Simulation summary

ordered Si₀.₂₅Ge₀.₇₅O₂ (C2) was studied in PET-OMAD-S (machine-learned potential), where its volume per atom equals 14.7 Å3/atom.
YAu2Ga2 (I4/mmm) was studied in LDA, where its volume per atom equals 18.9 Å3/atom.
Within r2SCAN+rVV10, ZrSn₂S₄Se₂ (Cm) is found to have a volume per atom of 24.4 Å3/atom.
BaSrCa₂P₂O (I4mm) (-1% uniaxial strain along [001]) was studied in r2SCAN, where its volume per atom equals 24.5 Å3/atom.